{"formula": "trigonal TlGa(SO4)2", "sg": "P-3, trigonal", "xc": "r²SCAN, of the electrons alone, at long wavelengths", "refractive index n": 1.686, "linear birefringence": 0.021}
{"formula": "orthorhombic KSnCl3", "sg": "P2_12_12_1, orthorhombic", "xc": "HSE", "calculated energy band gap [eV]": 4.10}
{"formula": "monoclinic Pb2CdO2I2", "sg": "C2/m, monoclinic", "xc": "HSE", "calculated energy band gap [eV]": 3.03}
{"formula": "rhombohedral SrBi2O4", "sg": "R-3m, rhombohedral", "xc": "r²SCAN+rVV10", "net magnetic moment μ [μB per atom]": 0.00}